DFT results

Compound, Case, Functional, Remark, Combined contribution of all silicon atoms to the net spin magnetisation [electrons], Combined contribution of all titanium atoms to the net spin magnetisation [electrons]
silicon, "titanium interstitial (Ti_i), charge 0, spin 1, about C3v symmetry", r2SCAN on HSE06 geometries, the ground state is unsure, 0.91, 1.09